surface obtained by adding 6.8 HBr units per nm² to clean Si(100) with p(2×2) dimer buckling, recoil ejection of Br from the surface, kick along the outward normal to the Br atom, which has 1 Br-Si bond to the surface and is outermost, 1.18 nm² cell at 0 K, one trajectory after a recoil of 4.076 eV | r2SCAN molecular dynamics (remark: may be off, as the trajectory didn't conserve energy well) | ΔE_pot(t = 583.79 fs): 3.07 eV | ΔE_pot(t = 823.59 fs): 3.24 eV
a-HfO₂ with each replaced O exchanged for 2 F, 0.8 per nm², starting from the bare surface, recoil ejection of HfF from the surface, kick along the outward normal to the group HfF as a whole with ligands that it shared with its neighbours, which has 5 Hf-O and 1 F-Hf bonds to the surface and whose Hf lies 1.08 Å below the highest atom, 1.19 nm² cell at 0 K, one trajectory after a recoil of 20.49 eV | r2SCAN molecular dynamics (remark: a learned potential made the glass) | ΔE_pot(t = 13.28 fs): 2.07 eV | ΔE_pot(t = 24.21 fs): 3.62 eV | ΔE_pot(t = 37.84 fs): 6.04 eV | ΔE_pot(t = 51.91 fs): 7.03 eV | ΔE_pot(t = 67.86 fs): 9.19 eV | ΔE_pot(t = 85.69 fs): 10.85 eV